First-principles data

formula & space group & case & theory & result \\
\hline
LuYIn$_2$O$_6$ & Imm2, no. 44 & - & r²SCAN & density 7.405 g/cc; average nearest-neighbor distance 2.127 Å; lattice constant a 5.712 Å; lattice constant b 8.428 Å; unit-cell parameter c 5.492 Å; mean distance between the indium site and the 6 closest atoms 2.165 Å \\
Tl2InSbS4 & P-42m & - & GGA-PBE & density 5.311 g/cc; average nearest-neighbor distance 2.689 Å; lattice constant a 7.838 Å; unit-cell parameter c 7.873 Å \\
Hf$_2$ZrCN$_2$ & C2/m, no. 12 & ordered C2/m structure & GGA-PBEsol & density 11.45 g/cc; average nearest-neighbor distance 2.249 Å; lattice constant a 5.577 Å; lattice constant b 9.662 Å; unit-cell parameter c 5.578 Å; ∠(a, c) of the conventional cell 109.5 ° \\
HfCrW & Imma, no. 74 & - & GGA-PBE & density 13.78 g/cc; average nearest-neighbor distance 2.728 Å; lattice constant a 5.144 Å; lattice constant b 5.311 Å; unit-cell parameter c 7.309 Å; mean distance between the chromium site and the 6 closest atoms 2.590 Å \\